HSE06 (partly with r2SCAN force constants) + T-matrix and Boltzmann transport predicts that a bismuth-for-aluminum substitution in 2H-aluminum nitride (charge state +2, free-carrier scattering neglected, defect concentration 1 × 10²⁰ cm⁻³, directionally averaged) (remark: the same calculation in r2SCAN missed its lab check on dopants that give free carriers; from a small supercell, whose images affect the defect strongly) has a lattice thermal conductivity at 300 K with defect scattering from the mass difference only of 118 W m-1 K-1.

r2SCAN + T-matrix and Boltzmann transport gives a substitutional Ta impurity at the B site (Ta$_{\mathrm{B}}$) in c-BN (neutral, 2 unpaired electrons, 1e20 defects/cm³) (remark: this method missed its lab check; leaves out scattering by the defect's spin or reorientation) a κ$_L$ (300 K, boundary MFP 20 nm) of 54.6 W m-1 K-1, a κ$_L$ (300 K, boundary MFP 100 nm) of 130 W m-1 K-1 and a κ$_L$ (300 K, boundary MFP 1000 nm) of 215 W m-1 K-1.

r2SCAN + T-matrix and Boltzmann transport gives a substitutional W impurity at the Si site (W$_{\mathrm{Si}}$) in 4H-CSi (4H polytype, quasi-cubic (k) Si site, neutral, 2 unpaired electrons, 1e20 defects/cm³, averaged over directions) (remark: this method missed its lab check; leaves out scattering by the defect's spin or reorientation) a κ$_L$ (300 K, boundary MFP 20 nm) of 25.9 W m-1 K-1, a κ$_L$ (300 K, boundary MFP 100 nm) of 55.2 W m-1 K-1 and a κ$_L$ (300 K, boundary MFP 1000 nm) of 84.2 W m-1 K-1.

r2SCAN + T-matrix and Boltzmann transport predicts that Mo on Zn's site in wurtzite ZnO (P63mc) (charge +4, no free-carrier scattering, 1e20 defects/cm³, averaged over directions) (remark: this method missed its lab check on dopants that give free carriers; the change in the bonds probably reaches beyond the atoms calculated; rough, as a distortion around the defect is nearly unstable) has a lattice thermal conductivity at 300 K with defect scattering from the mass difference only of 44.9 W m-1 K-1.

HSE06 (partly with r2SCAN force constants) + T-matrix and Boltzmann transport gives Ce on Al's site in alpha-Al2O3 (R-3c) (charge +1, no free-carrier scattering, averaged over directions) (remark: the same calculation in r2SCAN missed its lab check on dopants that give free carriers; the defect's scattering is probably a little low; may not be converged in the phonon mesh) a κ$_{lat}$(300 K) at a defect concentration of 1×10¹⁷ cm⁻³ of 37.3 W m-1 K-1, a lattice thermal conductivity (LTC) with 1 × 10^18 defects/cm^3 at T = 300 K of 36.9 W m-1 K-1, a k$_L$ (300 K, defect conc. 1e19 cm⁻³) of 34.4 W m-1 K-1, a lattice thermal conductivity κ$_L$ (300 K, 1e20 defects/cm³) of 24.5 W m-1 K-1 and a phononic thermal conductivity at 300 K with 1 × 10²¹ defects per cubic centimetre of 10.1 W m-1 K-1.

r2SCAN + T-matrix and Boltzmann transport predicts that a substitutional C impurity at the In site (C$_{\mathrm{In}}$) in zinc-blende InP (F-43m) (charge +1, no free-carrier scattering, 1e20 defects/cm³) (remark: this method missed its lab check on dopants that give free carriers) has a lattice thermal conductivity at 300 K with defect scattering from the mass difference only of 33.5 W m-1 K-1.

r2SCAN + T-matrix and Boltzmann transport predicts that a substitutional Fe impurity at the Zn site (Fe$_{\mathrm{Zn}}$) in GaInO$_4$Zn (R3m) (ordered model, charge +2, 4 unpaired electrons, no free-carrier scattering, averaged over directions) (remark: this method missed its lab check on dopants that give free carriers; the defect's scattering is probably a little low; leaves out scattering by the defect's spin or reorientation; the real, disordered material conducts heat much less well) has a κ$_{lat}$(300 K) at a defect concentration of 1×10¹⁷ cm⁻³ of 24.8 W m-1 K-1, a lattice thermal conductivity (LTC) with 1 × 10^18 defects/cm^3 at T = 300 K of 24.7 W m-1 K-1, a k$_L$ (300 K, defect conc. 1e19 cm⁻³) of 24.2 W m-1 K-1, a lattice thermal conductivity κ$_L$ (300 K, 1e20 defects/cm³) of 20.9 W m-1 K-1 and a phononic thermal conductivity at 300 K with 1 × 10²¹ defects per cubic centimetre of 12.6 W m-1 K-1.

PBEsol (partly with r2SCAN force constants) + T-matrix and Boltzmann transport predicts that substitutional Se (Se$_{\mathrm{C}}$) in cubic diamond (C) (charge +2, no free-carrier scattering) (remark: the same calculation in r2SCAN missed its lab check on dopants that give free carriers; rough, as it's largely extrapolated to long waves; from a small supercell, whose images affect the defect strongly) has a phononic thermal conductivity at 300 K with 1 × 10²¹ defects per cubic centimetre of 164 W m-1 K-1.

PBEsol (partly with r2SCAN force constants) + T-matrix and Boltzmann transport gives a substitutional Se impurity at the N site (Se$_{\mathrm{N}}$) in wurtzite GaN (charge +1, no free-carrier scattering, 1e20 defects/cm³, averaged over directions) (remark: the same calculation in r2SCAN missed its lab check on dopants that give free carriers) a lattice thermal conductivity at 300 K with defect scattering from the mass difference only of 156 W m-1 K-1.

r2SCAN + T-matrix and Boltzmann transport gives substitutional Co (Co$_{\mathrm{Si}}$) in diamond cubic Si (charge -1, no free-carrier scattering, 1e20 defects/cm³) (remark: this method missed its lab check on dopants that give free carriers; rough, as its electronic state depends on the k-points; its structure depends on the supercell's size) a κ$_L$ (300 K, boundary MFP 20 nm) of 12.2 W m-1 K-1, a κ$_L$ (300 K, boundary MFP 100 nm) of 21.9 W m-1 K-1 and a κ$_L$ (300 K, boundary MFP 1000 nm) of 31.0 W m-1 K-1.

PBEsol (partly with r2SCAN force constants) + T-matrix and Boltzmann transport predicts that a substitutional F impurity at the As site (F$_{\mathrm{As}}$) in cubic AsB (F-43m) (charge -1, 1 unpaired electron, F relaxed off the site, no free-carrier scattering) (remark: the same calculation in r2SCAN missed its lab check on dopants that give free carriers; leaves out scattering by the defect's spin or reorientation) has a κ$_{lat}$(300 K) at a defect concentration of 1×10¹⁷ cm⁻³ of 1220 W m-1 K-1, a lattice thermal conductivity (LTC) with 1 × 10^18 defects/cm^3 at T = 300 K of 963 W m-1 K-1, a k$_L$ (300 K, defect conc. 1e19 cm⁻³) of 364 W m-1 K-1 and a lattice thermal conductivity κ$_L$ (300 K, 1e20 defects/cm³) of 94.0 W m-1 K-1.

PBEsol (partly with r2SCAN force constants) + T-matrix and Boltzmann transport gives Al in an interstitial position (Al$_{\mathrm{i}}$) in beta-N$_4$Si$_3$ (P6$_3$/m) (charge +3, no free-carrier scattering, 1e20 defects/cm³, averaged over directions) (remark: the same calculation in r2SCAN missed its lab check on dopants that give free carriers; the defect's scattering is probably a little low; this method makes the pure crystal's conductivity far too high) a κ$_L$ (300 K, boundary MFP 20 nm) of 18.5 W m-1 K-1, a κ$_L$ (300 K, boundary MFP 100 nm) of 37.7 W m-1 K-1 and a κ$_L$ (300 K, boundary MFP 1000 nm) of 65.4 W m-1 K-1.

r2SCAN + T-matrix and Boltzmann transport gives Li in an interstitial position (Li$_{\mathrm{i}}$) in m-HfO$_2$ (charge +1, no free-carrier scattering, 1e20 defects/cm³, averaged over directions) (remark: this method missed its lab check on dopants that give free carriers; the defect's scattering is probably a little low; the host's anharmonic force constants fit less well than usual) a κ$_L$ (300 K, massless defect, IFC perturbation only) of 12.1 W m-1 K-1.

HSE06 (partly with r2SCAN force constants) + T-matrix and Boltzmann transport gives Ti on Mg's site in MgO (Fm-3m) (charge +2, no free-carrier scattering, 1e20 defects/cm³) (remark: the same calculation in r2SCAN missed its lab check on dopants that give free carriers; the defect's scattering is probably a little low) a κ$_L$ (300 K, boundary MFP 20 nm) of 16.6 W m-1 K-1, a κ$_L$ (300 K, boundary MFP 100 nm) of 26.2 W m-1 K-1 and a κ$_L$ (300 K, boundary MFP 1000 nm) of 35.9 W m-1 K-1.

HSE06 (partly with r2SCAN force constants) + T-matrix and Boltzmann transport gives Fe in an interstitial position (Fe$_{\mathrm{i}}$) in bixbyite In$_2$O$_3$ (charge +2, 4 unpaired electrons, no free-carrier scattering) (remark: the same calculation in r2SCAN missed its lab check on dopants that give free carriers; the defect's scattering is probably a little low; leaves out scattering by the defect's spin or reorientation; may not be converged in the phonon mesh; rough, as it's largely extrapolated to long waves; rough, as an atom is too loosely held to be harmonic; rough, as it relaxed to another structure than r2SCAN's; that move may be an artifact of one k-point) a phononic thermal conductivity at 300 K with 1 × 10²¹ defects per cubic centimetre of 3.20 W m-1 K-1.

HSE06 (partly with r2SCAN force constants) + T-matrix and Boltzmann transport gives C on Ge's site in zinc-blende GeSi (F-43m) (ordered model, neutral, 1e20 defects/cm³) (remark: the same calculation in r2SCAN missed its lab check; the real, disordered material conducts heat much less well) a κ$_L$ (300 K, boundary MFP 20 nm) of 7.93 W m-1 K-1, a κ$_L$ (300 K, boundary MFP 100 nm) of 17.7 W m-1 K-1 and a κ$_L$ (300 K, boundary MFP 1000 nm) of 39.7 W m-1 K-1.

r2SCAN + T-matrix and Boltzmann transport predicts that Ag on Ga's site in zinc-blende GaAs (F-43m) (charge -2, no free-carrier scattering) (remark: this method missed its lab check on dopants that give free carriers; the defect's scattering is probably a little low) has a κ$_{lat}$(300 K) at a defect concentration of 1×10¹⁷ cm⁻³ of 42.5 W m-1 K-1, a lattice thermal conductivity (LTC) with 1 × 10^18 defects/cm^3 at T = 300 K of 41.6 W m-1 K-1, a k$_L$ (300 K, defect conc. 1e19 cm⁻³) of 36.8 W m-1 K-1, a lattice thermal conductivity κ$_L$ (300 K, 1e20 defects/cm³) of 24.0 W m-1 K-1 and a phononic thermal conductivity at 300 K with 1 × 10²¹ defects per cubic centimetre of 11.0 W m-1 K-1.

r2SCAN + T-matrix and Boltzmann transport predicts that a vacancy on the P sublattice of zinc-blende AlP (charge +1, no free-carrier scattering, 1e20 defects/cm³) (remark: this method missed its lab check on dopants that give free carriers; the defect's scattering is probably a little low; a lower structure may have been missed; this charge state may not be the stable one; rough, as an atom is too loosely held to be harmonic) has a κ$_L$ (300 K, boundary MFP 20 nm) of 10.2 W m-1 K-1, a κ$_L$ (300 K, boundary MFP 100 nm) of 17.5 W m-1 K-1 and a κ$_L$ (300 K, boundary MFP 1000 nm) of 24.5 W m-1 K-1.

HSE06 (partly with r2SCAN force constants) + T-matrix and Boltzmann transport gives Ni in an interstitial position (Ni$_{\mathrm{i}}$) in zinc-blende BP (neutral) (remark: the same calculation in r2SCAN missed its lab check) a κ$_{lat}$(300 K) at a defect concentration of 1×10¹⁷ cm⁻³ of 531 W m-1 K-1, a lattice thermal conductivity (LTC) with 1 × 10^18 defects/cm^3 at T = 300 K of 513 W m-1 K-1, a k$_L$ (300 K, defect conc. 1e19 cm⁻³) of 440 W m-1 K-1, a lattice thermal conductivity κ$_L$ (300 K, 1e20 defects/cm³) of 240 W m-1 K-1 and a phononic thermal conductivity at 300 K with 1 × 10²¹ defects per cubic centimetre of 69.9 W m-1 K-1.

HSE06 (partly with r2SCAN force constants) + T-matrix and Boltzmann transport gives Ge on Ga's site in beta-Ga2O3 (C2/m) (tetrahedral Ga site, charge +1, no free-carrier scattering, 1e20 defects/cm³, averaged over directions) (remark: the same calculation in r2SCAN missed its lab check on dopants that give free carriers; the defect's scattering is probably a little low) a κ$_L$ (300 K, boundary MFP 20 nm) of 5.47 W m-1 K-1, a κ$_L$ (300 K, boundary MFP 100 nm) of 8.75 W m-1 K-1 and a κ$_L$ (300 K, boundary MFP 1000 nm) of 13.1 W m-1 K-1.